amorphous In-Ga-Zn oxide (In:Ga:Zn = 1:3:2), H atom (neighbours Zn at 1.68 Å (which has 3 O), Ga at 1.73 Å (3 O); nearest O at 2.58 and 2.83 Å) at an O vacancy holding one H (charge 0; as H on metal; the missing O was bonded to 2 Ga and 1 Zn; nearest metals Ga at 1.6 Å, Ga at 1.9 Å, Zn at 2.2 Å, Ga at 3.2 Å and Ga at 3.3 Å)
functional: HSE06 on r2SCAN geometries
remark: not checked against measurements; a learned potential made the glass; this form is never the stable one in HSE06
¹H isotropic hyperfine coupling constant: 220 MHz
smallest-magnitude eigenvalue of the ¹H hyperfine matrix: 214 MHz
second-strongest principal hyperfine coupling to the hydrogen-1 nucleus: 215 MHz
¹H hyperfine interaction along the principal axis of strongest coupling: 230 MHz

a-In-Zn-O (cation ratio In:Zn = 5:1), H atom (neighbours Zn at 1.75 Å (which has 4 O), In at 2.10 Å (4 O); nearest O at 2.29 and 2.43 Å) at interstitial H (charge 0; as H on metal; nearest metals Zn at 1.7 Å, In at 2.1 Å, In at 3.0 Å, In at 3.1 Å and In at 3.2 Å)
functional: HSE06 on r2SCAN geometries
remark: a learned potential made the glass; the structure isn't a minimum in HSE06; this form is never the stable one in HSE06
¹H isotropic hyperfine coupling constant: 703 MHz
smallest-magnitude eigenvalue of the ¹H hyperfine matrix: 701 MHz
second-strongest principal hyperfine coupling to the hydrogen-1 nucleus: 703 MHz
¹H hyperfine interaction along the principal axis of strongest coupling: 704 MHz

amorphous indium gallium zinc oxide with an atomic ratio of In:Ga:Zn = 2:1:1, H atom (neighbours In at 1.86 Å (which has 4 O); nearest O at 2.43 and 2.69 Å) with the most spin in its sphere at interstitial H (charge 0; as H on metal; nearest metals In at 1.9 Å, Ga at 2.5 Å, In at 3.0 Å, Zn at 3.2 Å and In at 3.3 Å)
functional: DFT (r2SCAN)
remark: a learned potential made the glass; the structure isn't a minimum in HSE06; this form is never the stable one in HSE06
¹H isotropic hyperfine coupling constant: 665 MHz
smallest-magnitude eigenvalue of the ¹H hyperfine matrix: 664 MHz
second-strongest principal hyperfine coupling to the hydrogen-1 nucleus: 665 MHz
¹H hyperfine interaction along the principal axis of strongest coupling: 667 MHz

amorphous In-Ga-Zn oxide (In:Ga:Zn = 1:1:4), H atom (neighbours Zn at 1.83 Å (which has 4 O), Zn at 2.09 Å (4 O); nearest O at 2.21 and 2.30 Å) with the most spin in its sphere at interstitial H (charge 0; as H on metal; nearest metals Zn at 1.8 Å, Zn at 2.1 Å, Ga at 2.4 Å, Zn at 2.4 Å and Zn at 2.9 Å)
functional: LAK on r2SCAN geometries
remark: a learned potential made the glass; this form is never the stable one in HSE06
¹H isotropic hyperfine coupling constant: 977 MHz
smallest-magnitude eigenvalue of the ¹H hyperfine matrix: 973 MHz
second-strongest principal hyperfine coupling to the hydrogen-1 nucleus: 978 MHz
¹H hyperfine interaction along the principal axis of strongest coupling: 979 MHz

a-In-Ga-O (cation ratio In:Ga = 1:1), H atom (neighbours In at 2.21 Å (which has 5 O); nearest O at 2.60 and 2.63 Å; H at 0.843 Å) at an O vacancy holding two H (charge +1; as H2; the missing O was bonded to 3 Ga; nearest metals Ga at 1.8 Å, Ga at 2.2 Å, Ga at 2.3 Å, Ga at 3.3 Å and In at 3.4 Å)
functional: LAK on r2SCAN geometries
remark: not checked against measurements; a learned potential made the glass; it may ionize in a larger cell; this form is never the stable one in HSE06
¹H isotropic hyperfine coupling constant: 186 MHz
smallest-magnitude eigenvalue of the ¹H hyperfine matrix: 178 MHz
second-strongest principal hyperfine coupling to the hydrogen-1 nucleus: 179 MHz
¹H hyperfine interaction along the principal axis of strongest coupling: 202 MHz

low-density a-InGaZnO4 model with ρ = 4.75 g·cm⁻³, H atom (neighbours Zn at 1.77 Å (which has 3 O), In at 1.88 Å (4 O); nearest O at 2.80 and 2.83 Å) at an O vacancy holding one H (charge 0; as H on metal; the missing O was bonded to 1 In, 1 Ga and 1 Zn; nearest metals In at 1.7 Å, Zn at 2.2 Å, Zn at 3.2 Å, In at 3.4 Å and Ga at 3.4 Å)
functional: DFT (r2SCAN)
remark: not checked against measurements; a learned potential made the glass; this form is never the stable one in HSE06
¹H isotropic hyperfine coupling constant: 25.8 MHz
smallest-magnitude eigenvalue of the ¹H hyperfine matrix: 24.1 MHz
second-strongest principal hyperfine coupling to the hydrogen-1 nucleus: 24.7 MHz
¹H hyperfine interaction along the principal axis of strongest coupling: 28.4 MHz

amorphous indium gallium zinc oxide with an atomic ratio of In:Ga:Zn = 2:3:1, H that isn't a hydroxyl's at an O vacancy holding one H (charge 0; with one electron trapped on metals)
functional: DFT (r2SCAN)
remark: not checked against measurements; a learned potential made the glass; such forms are almost never the stable ones; some sites may ionize in a larger cell
mean ¹H Fermi contact hyperfine coupling across 8 sites: 90 MHz
minimum isotropic ¹H hyperfine coupling constant over 8 sites: 5 MHz
highest isotropic hyperfine constant a_iso of ¹H across 8 sites: 297 MHz
variability (1 SD) of the Fermi contact term of the ¹H hyperfine interaction across 8 sites: 106 MHz

amorphous Ga-Zn oxide (Ga:Zn = 5:1), H atom (neighbours Ga at 1.68 Å (which has 4 O), Zn at 1.82 Å (4 O); nearest O at 2.50 and 2.60 Å) at an O vacancy holding one H (charge 0; as H on metal; the missing O was bonded to 2 Ga and 1 Zn; nearest metals Ga at 1.9 Å, Ga at 2.0 Å, Zn at 2.3 Å, Ga at 3.2 Å and Ga at 3.3 Å)
functional: LAK on r2SCAN geometries
remark: not checked against measurements; a learned potential made the glass; it may ionize in a larger cell; this form is never the stable one in HSE06
¹H isotropic hyperfine coupling constant: 81.4 MHz
smallest-magnitude eigenvalue of the ¹H hyperfine matrix: 75.0 MHz
second-strongest principal hyperfine coupling to the hydrogen-1 nucleus: 76.9 MHz
¹H hyperfine interaction along the principal axis of strongest coupling: 92.2 MHz

a-Ga-Zn-O (cation ratio Ga:Zn = 1:2), H atom (neighbours Zn at 1.66 Å (which has 3 O), Zn at 1.70 Å (3 O); nearest O at 2.62 and 2.67 Å) at an O vacancy holding one H (charge 0; as H on metal; the missing O was bonded to 4 Zn; nearest metals Zn at 1.7 Å, Zn at 2.0 Å, Zn at 2.3 Å, Zn at 2.7 Å and Zn at 3.2 Å)
functional: HSE06 on r2SCAN geometries
remark: not checked against measurements; a learned potential made the glass; it may ionize in a larger cell; this form is never the stable one in HSE06
¹H isotropic hyperfine coupling constant: 4 MHz
smallest-magnitude eigenvalue of the ¹H hyperfine matrix: 2.8 MHz
second-strongest principal hyperfine coupling to the hydrogen-1 nucleus: 2.9 MHz
¹H hyperfine interaction along the principal axis of strongest coupling: 6.3 MHz

amorphous indium gallium zinc oxide with an atomic ratio of In:Ga:Zn = 5:1:6, H atom (neighbours Zn at 1.74 Å (which has 4 O); nearest O at 2.26 and 2.46 Å) at interstitial H (charge 0; as H on metal; nearest metals Zn at 1.7 Å, In at 2.5 Å, Zn at 3.1 Å, In at 3.1 Å and In at 3.3 Å)
functional: HSE06 on r2SCAN geometries
remark: a learned potential made the glass; the structure isn't a minimum in HSE06; this form is never the stable one in HSE06
¹H isotropic hyperfine coupling constant: 875 MHz
smallest-magnitude eigenvalue of the ¹H hyperfine matrix: 872 MHz
second-strongest principal hyperfine coupling to the hydrogen-1 nucleus: 875 MHz
¹H hyperfine interaction along the principal axis of strongest coupling: 879 MHz

amorphous indium gallium zinc oxide with an atomic ratio of In:Ga:Zn = 1:4:1, H atom (neighbours Zn at 1.74 Å (which has 4 O), Zn at 1.76 Å (4 O); nearest O at 2.28 and 2.42 Å) with the most spin in its sphere at interstitial H (charge 0; as H on metal; nearest metals Zn at 1.7 Å, Zn at 1.8 Å, Ga at 2.9 Å, Ga at 3.0 Å and In at 3.1 Å)
functional: LAK on r2SCAN geometries
remark: a learned potential made the glass; the structure isn't a minimum in HSE06; this form is never the stable one in HSE06
¹H isotropic hyperfine coupling constant: 757 MHz
smallest-magnitude eigenvalue of the ¹H hyperfine matrix: 755 MHz
second-strongest principal hyperfine coupling to the hydrogen-1 nucleus: 757 MHz
¹H hyperfine interaction along the principal axis of strongest coupling: 758 MHz

Ga2O3 with an amorphous structure, H atom (neighbours Ga at 1.53 Å (which has 3 O); nearest O at 2.71 and 2.72 Å) at an O vacancy holding one H (charge 0; as H on metal; the missing O was bonded to 3 Ga; nearest metals Ga at 1.8 Å, Ga at 2.0 Å, Ga at 2.1 Å, Ga at 3.2 Å and Ga at 3.4 Å)
functional: HSE06 on r2SCAN geometries
remark: not checked against measurements; a learned potential made the glass; this form is never the stable one in HSE06
¹H isotropic hyperfine coupling constant: 60.7 MHz
smallest-magnitude eigenvalue of the ¹H hyperfine matrix: 54.9 MHz
second-strongest principal hyperfine coupling to the hydrogen-1 nucleus: 56.1 MHz
¹H hyperfine interaction along the principal axis of strongest coupling: 71.2 MHz

a-In-Zn-O (cation ratio In:Zn = 1:3), H atom (neighbours Zn at 1.61 Å (which has 3 O), Zn at 1.76 Å (4 O); nearest O at 2.67 and 2.73 Å; H at 1.84 Å) at an O vacancy holding two H (charge +1; as two H on metals; the missing O was bonded to 2 In and 2 Zn; nearest metals Zn at 1.8 Å, Zn at 2.4 Å, In at 2.5 Å, In at 2.6 Å and Zn at 2.7 Å)
functional: LAK on r2SCAN geometries
remark: a learned potential made the glass; the structure isn't a minimum in HSE06; this form is never the stable one in HSE06
¹H isotropic hyperfine coupling constant: 170 MHz
smallest-magnitude eigenvalue of the ¹H hyperfine matrix: 168 MHz
second-strongest principal hyperfine coupling to the hydrogen-1 nucleus: 169 MHz
¹H hyperfine interaction along the principal axis of strongest coupling: 172 MHz

a-Ga-Zn-O (cation ratio Ga:Zn = 2:1), H atom (neighbours Zn at 1.68 Å (which has 3 O); nearest O at 2.55 and 2.87 Å) with the most spin in its sphere at interstitial H (charge 0; as H on metal; nearest metals Zn at 1.7 Å, Zn at 2.8 Å, Ga at 3.2 Å, Ga at 3.3 Å and Ga at 3.4 Å)
functional: LAK on r2SCAN geometries
remark: a learned potential made the glass; this form is never the stable one in HSE06
¹H isotropic hyperfine coupling constant: 953 MHz
smallest-magnitude eigenvalue of the ¹H hyperfine matrix: 951 MHz
second-strongest principal hyperfine coupling to the hydrogen-1 nucleus: 954 MHz
¹H hyperfine interaction along the principal axis of strongest coupling: 955 MHz

a-Ga-Zn-O (cation ratio Ga:Zn = 1:1), H atom (neighbours Ga at 1.59 Å (which has 4 O), Zn at 1.91 Å (3 O); nearest O at 2.83 and 2.83 Å) at an O vacancy holding one H (charge 0; as H on metal; the missing O was bonded to 2 Ga and 1 Zn; nearest metals Ga at 1.9 Å, Ga at 1.9 Å, Zn at 2.0 Å, Ga at 3.6 Å and Ga at 3.6 Å)
functional: LAK on r2SCAN geometries
remark: not checked against measurements; a learned potential made the glass; it may ionize in a larger cell; this form is never the stable one in HSE06
¹H isotropic hyperfine coupling constant: 52.8 MHz
smallest-magnitude eigenvalue of the ¹H hyperfine matrix: 43.6 MHz
second-strongest principal hyperfine coupling to the hydrogen-1 nucleus: 45.6 MHz
¹H hyperfine interaction along the principal axis of strongest coupling: 69.2 MHz

a-In-Zn-O (cation ratio In:Zn = 2:1), H atom (neighbours In at 1.85 Å (which has 4 O), In at 1.88 Å (4 O); nearest O at 2.57 and 2.59 Å) at an O vacancy holding two H (charge +1; as two H on metals; the missing O was bonded to 3 In and 1 Zn; nearest metals In at 2.2 Å, In at 2.2 Å, In at 2.5 Å, Zn at 2.6 Å and In at 3.3 Å)
functional: LAK on r2SCAN geometries
remark: a learned potential made the glass; the structure isn't a minimum in HSE06; this form is never the stable one in HSE06
¹H isotropic hyperfine coupling constant: 47.9 MHz
smallest-magnitude eigenvalue of the ¹H hyperfine matrix: 45.1 MHz
second-strongest principal hyperfine coupling to the hydrogen-1 nucleus: 46.3 MHz
¹H hyperfine interaction along the principal axis of strongest coupling: 52.2 MHz